| Crystal | Space group | Theory | Remark | Mixing enthalpy with respect to R3m MoNi$_2$Si$_3$ and R3m MoCo$_2$Si$_3$ [meV/atom] |
|---|---|---|---|---|
| MoCoNiSi$_3$ | Pm, no. 6 | SCAN+rVV10 | doubtful: it includes the strain energy of another functional's geometry | 28.18 |